Computed values

When monoclinic ScYGe₂O₇ [C2] (-2.4% biaxial strain in (001), no Poisson relaxation) is calculated with DD-RSH-CAM, the calculated bandgap is 8.09 eV.
We ran rMGGAC on trigonal Mg₄SSeTe₂ [P3m1] and found that its calculated bandgap is 2.99 eV.
We ran evGW0@r²SCAN on rhombohedral Sn₂Os₃Nb₂ [R3m] and found that its calculated bandgap is 0.25 eV.
We ran HISS on orthorhombic Zn₂Fe₂OS₃ [C222] (remark: doubtful) and found that its calculated bandgap is 3.13 eV.